First-principles data

* LiFeAlH6 (space group P312): r²SCAN volume 7.7 Å³ per atom
* LaTa2NbN6 (space group P21/c): HSE volume 12.9 Å³ per atom
* Mg2CoRh5B2 (310) surface (space group P4/mbm): r²SCAN surface energy 2.12 J/m²
* Ni3CoO4 (11-3) surface (space group R-3m): r²SCAN surface energy 1.09 J/m²
* Sc2Ge2TeF13 (space group P21/c): r2SCAN+rVV10 shear modulus 35 GPa, Young's modulus 87 GPa
* W3Co2Al (space group P2): r²SCAN volume 13.6 Å³ per atom
* CuHfSnO5 (space group Cmc21): r2SCAN+rVV10 net magnetic moment 0.00 μB per atom
* ScAs3Se6 (space group C2/c): r²SCAN formation energy -0.59 eV per atom
* MnPtO4 (space group I41md): r²SCAN largest atomic moment 2.40 μB, magnetisation 0.00 T, lead of parallel spins over the best other order -34 meV per magnetic atom
* Tm2YbS4 (space group Pnma): r²SCAN density 6.76 g/cm³, energy above competing phases -9 meV/atom, states at Fermi level 0.32 per eV per atom
* TiTa2N3 (space group R-3m): r²SCAN volume 10.2 Å³ per atom
* Cu2CoSbO5 (space group Cmmm): r2SCAN+U+rVV10 volume 13.6 Å³ per atom
* Ca2Fe2TaN5 (space group Pbam): r²SCAN density 6.09 g/cm³, energy above competing phases 110 meV/atom, cohesive energy 5.38 eV/atom
* Ba3Cr2S7 (space group P21/m): r²SCAN (remark: the magnetic order is undecided) largest atomic moment 1.82 μB, magnetisation 0.14 T, lead of parallel spins over the best other order -2 meV per magnetic atom
* Ba2NbMoO6 (space group Fm-3m): r2SCAN+U formation energy -3.04 eV per atom
* FeMoF6 (space group Imma): r2SCAN+U computed least direct gap 1.23 eV
* Sc3Se3S (space group C2/c): r2SCAN+rVV10 volume 21.7 Å³ per atom
* Bi2OS2 (001) surface (space group P4/nmm): r2SCAN+rVV10 surface energy 0.30 J/m²
* Ta7Si (space group P2/m): r²SCAN computed band gap 0.00 eV
* MnAlOsO6 (space group P-421m): HSE computed band gap 1.38 eV
* MgCr(CO3)2 (space group P21/c): r2SCAN+U+rVV10 volume 9.6 Å³ per atom
* GeIr2O7 (space group P-421m): r2SCAN+rVV10 density 8.98 g/cm³, energy above competing phases 50 meV/atom, cohesive energy 5.04 eV/atom, states at Fermi level 0.32 per eV per atom
* LaY3H6 (space group R-3m): r2SCANh net magnetic moment 0.00 μB per atom
* anatase-type zirconia: r²SCAN density 4.75 g/cm³, cohesive energy 7.48 eV/atom [expt.: ZrO2 (phase not stated): density = 6.1 g/cm³ (structural zirconia ceramic), cohesive energy = 7.573 eV per atom (heats of formation)]
* Bi3V16O32 (space group P1): r2SCAN+U density 5.57 g/cm³, energy above competing phases 13 meV/atom
* Ba2GaGe2 (space group Cmcm): r²SCAN density 5.44 g/cm³, cohesive energy 3.58 eV/atom, states at Fermi level 0.597 per eV per atom
* HfNb3BiS (space group P4mm): r²SCAN formation energy -0.57 eV per atom
* Ga5TiO4 (space group P-1): r²SCAN formation energy -1.59 eV per atom
* K3Li2Ti2F11 (space group P4mm): r2SCAN+U formation energy -3.38 eV per atom
* YSc3Fe6Si2 (space group P3m1): r²SCAN net magnetic moment 0.00 μB per atom
* scandium borate (space group P21): r²SCAN shear modulus 82 GPa, Young's modulus 212 GPa
* GaC3N5 (space group P1): r2SCAN+rVV10 volume 15.9 Å³ per atom